Simulation summary

1. Ge(100)-(2×1), with one Br on each dimer atom, etch step (*Ge)GeBr3 + HCl(g) → *GeH + GeBr3Cl(g) (HCl breaking the last Ge-Ge back bond; once the site has reacted with 2 Br2), 1.28 nm² cell: r²SCAN+rVV10 (remark: includes the strain of a crowded layer; may include the relief of strain in an etched pit; other bonds change too) ZPE(separated products) − ZPE(separated reactants) 0.04 eV